First-principles data

PBEsol run on single Zn adatom on a pseudomorphic Zn bilayer on the Cu(111) surface (remark: the same calculation in r2SCAN+rVV10 missed its lab check on metal adatoms; the added element's arrangement is assumed) finished: Eb of the adatom relative to the free atom (negative = bound) = -0.370 eV
r2SCAN+rVV10 run on isolated Ru adatom on the clean, Ti-terminated TiN(111) surface (remark: this method missed its lab check on metal adatoms; the slab's magnetism may be an artefact) finished: Eb of the adatom relative to the free atom (negative = bound) = -6.332 eV
r2SCAN+rVV10 run on one Cu atom adsorbed on two Re monolayers grown pseudomorphically on Ru(0001) (remark: this method missed its lab check on metal adatoms; the added element's arrangement is assumed) finished: Eb of the adatom relative to the free atom (negative = bound) = -3.730 eV
r2SCAN+rVV10 run on single Ir atom adsorbed on Ir(100) (remark: this method missed its lab check on metal adatoms) finished: Eb of the adatom relative to the free atom (negative = bound) = -6.714 eV
HSE06+D3(BJ)//r2SCAN+rVV10 run on single Cu adatom on monolayer MoS2 under 3% of biaxial tension (remark: the same calculation in r2SCAN+rVV10 missed its lab check on metal adatoms; the program warned about an electronic state) finished: Eb of the adatom relative to the free atom (negative = bound) = -1.866 eV
rev-vdW-DF2 run on F/graphene (single adatom) (remark: not checked against measurements) finished: Eb of the adatom relative to the free atom (negative = bound) = -1.900 eV
r2SCAN+rVV10 run on single Pd adatom on a pseudomorphic Pd monolayer on W(110) (remark: this method missed its lab check on metal adatoms; the added element's arrangement is assumed) finished: Eb of the adatom relative to the free atom (negative = bound) = -3.411 eV
RPBE run on one Si atom adsorbed on the Ta-terminated side of a clean θ-TaN(0001) slab (remark: not checked against measurements) finished: Eb of the adatom relative to the free atom (negative = bound) = -5.022 eV
RPBE run on isolated Mo adatom on Mo(110) with 0.25 ML of Mg substituted into the surface layer (remark: the same calculation in r2SCAN+rVV10 missed its lab check on metal adatoms; the added element's arrangement is assumed) finished: Eb of the adatom relative to the free atom (negative = bound) = -4.809 eV
rev-vdW-DF2 run on single O adatom supported on a WSe2 monolayer sheet (remark: not checked against measurements) finished: Eb of the adatom relative to the free atom (negative = bound) = -3.528 eV
HSE06+D3(BJ)//r2SCAN+rVV10 run on isolated Cu adatom on H-passivated Si(111) with one H per top-layer Si atom (remark: the same calculation in r2SCAN+rVV10 missed its lab check on metal adatoms; the adatom is metastable, as it's lower once it enters or rearranges the surface; the program warned about an electronic state) finished: Eb of the adatom relative to the free atom (negative = bound) = -1.055 eV
PBEsol run on single gold atom on the (110) face of tantalum (remark: the same calculation in r2SCAN+rVV10 missed its lab check on metal adatoms) finished: Eb of the adatom relative to the free atom (negative = bound) = -4.611 eV
RPBE run on single oxygen atom on the (0001) face of titanium (remark: not checked against measurements) finished: Eb of the adatom relative to the free atom (negative = bound) = -8.437 eV
PBEsol run on single Ir adatom on a pseudomorphic Ir monolayer on Rh(111) (remark: the same calculation in r2SCAN+rVV10 missed its lab check on metal adatoms; the added element's arrangement is assumed) finished: Eb of the adatom relative to the free atom (negative = bound) = -6.114 eV
RPBE run on single Cu adatom on bare CoSi2(111), ending in a Si-Co-Si trilayer (remark: the same calculation in r2SCAN+rVV10 missed its lab check on metal adatoms) finished: Eb of the adatom relative to the free atom (negative = bound) = -3.645 eV
RPBE run on Cu_1 on clean TaC(100) (remark: the same calculation in r2SCAN+rVV10 missed its lab check on metal adatoms) finished: Eb of the adatom relative to the free atom (negative = bound) = -1.754 eV
RPBE run on single platinum atom on the (111) face of aluminum (remark: the same calculation in r2SCAN+rVV10 missed its lab check on metal adatoms) finished: Eb of the adatom relative to the free atom (negative = bound) = -5.637 eV